First-principles data

Task: estimate the r2SCAN molecular dynamics result for the recoil ejection of Mg from the surface of MgO(100) slab, bare before O was replaced by 2 F at 2.8 per nm² (PKA: outermost Mg with 4 Mg–F bonds to the surface, E_PKA = 16.22 eV, direction: outward normal, cell: 1.41 nm², temperature: 0 K, one trajectory).
Answer: magnetic moment within the Mg's atomic spheres (at 46.64 fs) 0.23 μB and magnetic moment within the Mg's atomic spheres (at 56.58 fs) 0.22 μB